Formula  Symmetry  System  Functional  Remark  Result
hexagonal YScO3  No. 194  under 3 GPa  DFT-PBE  -  volume 14.0 Å³ per atom
orthorhombic Ni6Mn11Pr5  No. 65  -  DFT-PBE  -  volume 17.8 Å³ per atom
triclinic TiHfZr2O8  No. 1  -  hybrid DFT (HSE06)  -  computed band gap 4.55 eV
hexagonal WNbS4  No. 187  fixed NbWSe4 cell  DFT (r2SCAN)  -  density of states within about 0.2 eV of the Fermi level 0.507 states/eV per atom
orthorhombic Sn3Cu2AuNi6  No. 71  -  MACE-MPA-0 (machine-learned potential)  -  bulk modulus 151 GPa
monoclinic Sn2NiCu2Ag3  No. 6  (001) biaxial strain, ε = +1.5%  PET-OMat-S (machine-learned potential)  -  volume 17.0 Å³ per atom
orthorhombic LiNa5S6  No. 38  under 0.5 GPa  PET-OMat-S+D3(BJ) (machine-learned potential)  without LO-TO splitting  top optical phonon 457 cm⁻¹
SnSSe  -  2D form  DFT-PBE  -  electron affinity 5.26 eV
Ga5PAs4  R3m  +1% biaxial strain in the (0001) plane  DFT-PBE  -  energy relative to the unstrained cell 1.966 meV/atom; mean in-plane stress, positive in tension 1.459 GPa
rhombohedral VTiO3  No. 161  fixed CrVO3 cell  hybrid DFT (HSE06)  -  largest spin moment on one atom 1.307 μB
tetragonal Cr2GdKO6  No. 123  (001) biaxial strain, ε∥ = -4.5%, ε⊥ = 0  DFT-PBE  -  net moment 1.10 μB per atom
trigonal Ga2In2SSe3  No. 156  -2% uniaxial strain parallel to [11-20]  hybrid DFT (HSE06)  doubtful: it includes the strain energy of another functional's geometry  energy relative to the unstrained cell 4.531 meV/atom